Crystal	Space group	Case	Method	Remark	Result
B2 nickel monoaluminide	-	scandium substituting for nickel (Sc_Ni), 1 in 16	HISS	-	density of electronic states g(E) within roughly 0.4 eV on either side of the Fermi level 0.306 states/eV per atom
(100)-oriented tetragonal Al1 Mg2 Zn2 surface	P4/mbm	16.5 Å film	N12	-	surface energy σ 1.17 J/m²
(110)-oriented triclinic iron tetranitride surface	P-1	3.6 Å film	PBEsol+DMFT	-	long-time d-shell moment in the paramagnet (maximum over sites) 2.057 μ_B; largest instantaneous d-shell magnetic moment 2.441 μ_B
(11-20)-oriented trigonal Hg1 S1 Sn1 surface	P3m1	7.9 Å film	GGA-PBEsol	-	ionisation energy 4.63 eV
hexagonal Ga3 La3 Rh2	P-62m	-	vdW-DF3-opt1	-	heat of formation -0.67 eV/atom
HfIn2	P4/mmm	Ge substituting for In, 1 in 16	r²SCAN	-	energy of substitution -0.16 eV
(100)-oriented orthorhombic Be1 Se2 Zn1 surface	Pmn21	9.5 Å film	HSE06	-	calculated band gap 3.32 eV
tetragonal Cr1 Mo4	I4/m	neutral molybdenum monovacancy (V_Mo), 25-atom cell, Mo-rich	r²SCAN+SOC	doubtful: it includes the strain energy of another functional's geometry	defect formation enthalpy ΔHf 3.04 eV
MgCN2	R-3m	(10-10) surface, 7.5 Å film	r²SCAN	-	ionisation energy 3.82 eV
monoclinic Mg1 N6 Ti5	C2/m	bismuth substituting for titanium (Bi_Ti) (site 1 of 3), 1 in 15	HSE06	-	energy of substitution 9.54 eV
Ag4CuIn	Cm	neutral H interstitial, 36-atom cell	HSE12	-	density of electronic states g(E) within roughly 0.4 eV on either side of the Fermi level 0.202 states/eV per atom
La6CoTe2	P31m	Ba substituting for La (13-fold site), 1 in 18	PET-OMat-S (machine-learned potential)	-	energy of substitution 0.42 eV
Ni3CuAl2	Cmmm	-	GGA-PBEsol	-	heat of formation -0.45 eV/atom
tetragonal dicobalt boride	I4/mcm	molybdenum substituting for cobalt (Mo_Co), 1 in 16	BEEF-vdW	-	density of electronic states g(E) within roughly 0.4 eV on either side of the Fermi level 0.969 states/eV per atom; near-EF spin polarization -43.57 %; cell spin magnetic moment 12.44 μ_B; largest atomic spin magnetic moment 1.353 μ_B
(110)-oriented tetragonal Ir4 Ni5 surface	I4/mmm	11.0 Å film	HSE03	-	density of electronic states g(E) within roughly 0.2 eV on either side of the Fermi level 1.139 states/eV per atom
(10-10)-oriented trigonal Al2 Ga1 O6 Sc1 surface	P-3m1	8.2 Å film	r²SCAN	-	ionisation energy 6.41 eV
CaNiGa2	Cmcm	(110) surface, 11.2 Å film	r²SCAN+SOC	doubtful: it includes the strain energy of another functional's geometry	surface energy σ 1.27 J/m²
CaCo6Sb4	P-6m2	-	PBEsol+DMFT	-	long-time d-shell moment in the paramagnet (maximum over sites) 0.381 μ_B; largest instantaneous d-shell magnetic moment 1.446 μ_B
LaAl3O6	C2/c	(001) surface, 10.9 Å film	PBEsol+D3(BJ)	-	calculated band gap 3.70 eV
(0001)-oriented hexagonal In1 Ni3 surface	P63/mmc	4.2 Å film	r²SCAN	-	surface energy σ 1.50 J/m²
triclinic Al5 As4 In1 P2	P1	neutral antisite indium on the aluminum sublattice (In_Al) (site 4 of 5), 24-atom cell, from the pure elements	r²SCAN	-	defect formation enthalpy ΔHf 0.62 eV
orthorhombic Co3 In1 Y3	Cmcm	cadmium substituting for indium (Cd_In), 1 in 6	PET-OMat-S (machine-learned potential)	-	energy of substitution 0.44 eV
Al3GaPAs2Sb	P1	-	PET-OMat-S (machine-learned potential)	-	arithmetic mean of the Voigt and Reuss shear moduli 37.29 GPa; isotropic Young's modulus in the Voigt–Reuss–Hill (VRH) scheme 93.40 GPa; maximum zone-centre vibrational frequency of the computational cell 382.5 cm⁻¹; mixing enthalpy with respect to I-4 Ga4PAs2Sb and I-4 Al4PAs2Sb 0.688 meV per atom; Poisson's ratio (Hill) 0.252; hardness (Vickers, empirical estimate) 5.632 GPa
Zr2AlN	P63/mmc	-	GGA-PBEsol	-	density of electronic states g(E) within roughly 0.4 eV on either side of the Fermi level 0.380 states/eV per atom